When MnCr₂Co₃ (C2/m) is calculated with MACE-MPA-0 (machine-learned potential), the bulk modulus is 180 GPa.

We ran HSE06 on Pb₂HgZnSe₄ (Pmmm) and found that its theoretical band gap is 0.00 eV.

When ZrTiGe₂O₈ (I-4) (+2.4% biaxial strain parallel to (001)) is calculated with TM (remark: doubtful), the mean electron effective mass is 7.62 electron masses.

We ran PBE0+SOC on Li₂SiWO₆ (R3) and found that its bulk modulus is 107 GPa.

We ran SG4 on In₅N₃As₂ (R3m) (remark: doubtful) and found that its density of states within about 0.2 eV of the Fermi level is 0.112 states/eV per atom.

When Mn₄FePtNi₄ (P4/m) is calculated with HISS (remark: doubtful: it relaxed to a cell whose proportions differ from the given one's by over 8%), the density of states within about 0.2 eV of the Fermi level is 0.247 states/eV per atom, the spin polarisation near the Fermi level is 1.51 % and the largest spin moment on one atom is 4.293 μB.

We ran MS-B86bl on Y₃Pd₂Zn₄ (C2/m) and found that its density of states within about 0.2 eV of the Fermi level is 0.663 states/eV per atom.

When Ca₂YRuO₆ (C2/m) is calculated with r2SCAN (remark: not the ground state), the net magnetic moment is 0.30 μB per atom.